ScTlCs2Cl6 [P4/mmm, no. 123] by GGA-PBEsol → density of states within about 0.2 eV of the Fermi level 0.158 states/eV per atom
cobalt monoboride [Pnma, no. 62] by r²SCAN → longest distance from Co to its first shell of neighbours 2.128 Å
indium oxide [Cmc2_1, no. 36] by HSE06 → longest distance from O to its first shell of neighbours 2.094 Å
RbN3 [R-3m] by GGA-PBEsol (remark: doubtful) → hole mass (harmonic mean over directions) 2.164 m_e